Computed values

Compound  Symmetry  Case  Method  Remark  Result
NO⁺ + Ir(CO) + 2e⁻ fragmentation channel of gas-phase Ir(CO)(NO) under electron impact  -  -  r2SCAN-D4//ωB97X-D3(BJ)  not checked against measurements  thermodynamic threshold (T = 0 K) 12.62 eV
clean alpha-Al2O3 (0001)  -  ordered monolayer of the amine C4H11N (R-NH2 → RNH2*, R = butyl)  BEEF-vdW on rev-vdW-DF2 geometries  not checked against measurements; a small difference, which magnifies errors  reaction energy ΔEr per molecule inserted into the monolayer (from 2.56 to 3.41 molecules/nm², negative if downhill) -1.3 eV; reaction energy ΔEr per molecule inserted into the monolayer (from 3.41 to 5.11 molecules/nm², negative if downhill) -0.8 eV
bare rutile SnO2(110)  -  reaction Sn* + 4 HCOOH(g) → Sn vacancy holding 4 H + Sn(HCOO)4(g) at a top Sn atom (originally bonded to 5 O), 1.29 nm² cell  ωB97M-V//r2SCAN+rVV10  r2SCAN+rVV10 missed its lab check on which materials etch; sensitive to the slab's thickness; the last uptake includes an O atom's return to its site  ΔE_rxn per atom removed (overall reaction) -1.94 eV
SiH2I2 adsorbed on Si-terminated CoSi2(111)  -  -  rev-vdW-DF2  -  I–Si bond length in the adsorbate 2.46 Å; Si–H bond length in the adsorbate 1.49 Å
gaseous MoCp(OH)  -  name: (cyclopentadienyl)(hydroxo)molybdenum  ωB97M-V without VV10//ωB97X-D3(BJ)  -  total dipole moment 0.10 D
EtCp adsorbed on Al-terminated RuAl(100)  -  -  rev-vdW-DF2  -  shortest interfacial C–Al bond, adsorbate C to surface Al 2.23 Å; r_max(C–C), adsorbate-internal bonds 1.53 Å
H interstitial in amorphous Ga-Zn-O (Ga:Zn = 1:1)  -  charge +1, as a hydroxyl whose O is bonded to Ga at 1.88 Å, Zn at 2.09 Å, with the next O 1.93 Å from H  r²SCAN  a learned potential made the glass; this method's wavenumbers just missed their lab check  harmonic O-H stretching frequency 3476 cm-1; interatomic distance of the O–H bond 0.978 Å; QB(H) 0.61 e
3C-silicon carbide  F-43m  Cd_{Si} defect, charge +1, 3 unpaired electrons, no free-carrier scattering  r2SCAN + T-matrix and Boltzmann transport  this method missed its lab check on dopants that give free carriers; the defect's scattering is probably a little low; leaves out scattering by the defect's spin or reorientation; may not be converged in the phonon mesh; rough, as it's largely extrapolated to long waves  lattice thermal conductivity at room temperature for a defect concentration of 1 × 10²¹ cm⁻³ 62.2 W/m·K
Zn and Ta co-doped wurtzite AlN (8.33% and 4.17% of cation sites, respectively)  -  stress-free, one quasi-random Al42Zn4Ta2N48 cell  r²SCAN  -  κ⊥ (static, perpendicular to c, fixed strain) 8.38; static dielectric tensor component ε33 at fixed strain 9.97
amorphous mixed oxide of indium, gallium and zinc in the atomic proportions 2:2:1  -  Ga atom (neighbours O at 1.84, 1.85, 1.86 and 1.89 Å; nearest metal Ga at 2.97 Å; 2.32 Å from the defect) at interstitial H (charge +1; as a hydroxyl; nearest metals Ga at 2.3 Å, Zn at 2.6 Å, Ga at 2.9 Å, In at 3.1 Å and Ga at 3.2 Å)  r2SCAN ΔSCF  not checked against measurements; a learned potential made the glass; includes a lasting rearrangement of the glass; without the cell's charged background, about 0.2 eV higher per unit of positive charge  ΔBE(Ga 2p) relative to the Ga mean in the defect-free film 0.42 eV
dissociation of adsorbed HCOOH into adsorbed HCOO and H on Cl-precovered Mo(110) (8.9 Cl atoms per nm²)  -  1.12 nm² cell  rev-vdW-DF2  not checked against measurements; the layer rearranges into a higher form than its reference, and a lower one may exist  reaction energy E_rxn, non-interacting separate adsorbates -0.26 eV
decomposition CH3CH* → CH2CH* + H* over Si-terminated PtSi(011), indexed with b < a < c  -  -  optB88-vdW//rev-vdW-DF2  not checked against measurements  reaction energy E_rxn, non-interacting separate adsorbates -0.57 eV